First-principles data

Task: estimate the optB88-vdW//rev-vdW-DF2 result for the net reaction Rh(CH2CHCH2)(CO)2(g) + 8H2O(g) = Rh(s) + 5CO2(g) + (21/2)H2(g) (remark: this method missed its lab check, putting depositions too far uphill).
Answer: reaction energy (electronic) 1.92 eV, free energy of reaction, ΔG_r, at 200 °C and a partial pressure of 1 bar for each gas -2.89 eV, free energy of reaction, ΔG_r, at 300 °C and a partial pressure of 1 bar for each gas -3.51 eV and free energy of reaction, ΔG_r, at 400 °C and a partial pressure of 1 bar for each gas -4.17 eV